Calculated properties

compound; space group; system; method; remark; average electron effective mass [m0]
Bi1 K1 O6 Ti2; Fm-3m, no. 225; at 6 GPa; PBE+SOC; doubtful; 0.33
K1 O6 Sc1 Ti2; Amm2, no. 38; -; PBE+U; -; 1.17
double perovskite MgLa2TiO6; -; at 6 GPa; vdW-DF2; -; 2.15
lead scandium tantalum oxide (Pb2ScTaO6); P4/mmm, no. 123; -; PBE; doubtful; 0.46
Au1 Cl6 K2 Sc1; Fm-3m, no. 225; -; r2SCAN; -; 0.51
Al1 Ga2 N3; Immm, no. 71; -1% uniaxial strain along [001]; r2SCAN; -; 0.30
NaSbO3; Cmcm; -; r2SCAN; -; 0.44
Ag1 Bi1 Cl1 Sb1; R3m, no. 160; at 1 GPa; LDA; -; 0.24
K4 Sb2 Zn1; C222_1, no. 20; -; PBEsol; -; 0.19
Mo4 S1 Se7; Pm, no. 6; +1.2% uniaxial strain along [100]; rev-vdW-DF2; doubtful; 0.67
Cs2PtI6; Fm-3m; +0.8% biaxial strain in the (111) plane; r2SCAN; -; 0.42
phenacite-type trigermanium tetranitride; -; -; PBE+D3(BJ); -; 0.24
Ge2 O6 Zr1; C222, no. 21; -; mBJ; -; 2.01
InGaSSe; -; sheet, +0.5% biaxial strain in its plane; r2SCAN; -; 0.22
NbW2ReS8; Pmm2; -; GFN1-xTB (tight binding); doubtful: it relaxed to a cell whose proportions differ from the given one's by over 8%; 2.45
K1 Li1 O6 Ta2; R3, no. 146; -; PBEsol; -; 1.37
Al1 As1 B1 N1; P-6m2, no. 187; +1% biaxial strain in the (0001) plane, other dimensions held; PBE+D3; -; 0.25
Li2S; P42/mnm; -; r2SCAN+D3(BJ); -; 0.47
LaTaO4; P2/c; -; PBE; doubtful: the k-points may have missed a band edge, or a crossing of bands; 1.84
Sn3GeSi2N8; Pm; +1.5% biaxial strain in the (100) plane, other dimensions held; PBEsol; -; 0.23
MgZn6O7; R3m; +3% biaxial strain in the (0001) plane, other dimensions held; PBEsol; -; 0.14
CaAl2ZrO6; P4/mmm; on the lattice of SrAl2ZrO6; PBE; -; 0.63
cubic perovskite lead metastannate; -; -; WC; -; 0.24
LiGaSiO4; I212121; at 3 GPa; LDA; -; 0.44